{"compound": "Mn5Fe", "space_group": "#8", "system": "(100) plane strained biaxially by +1.6%", "method": "r2SCAN+rVV10", "density of states N(E) averaged over approximately EF ± 0.2 eV [states/eV per atom]": 1.210}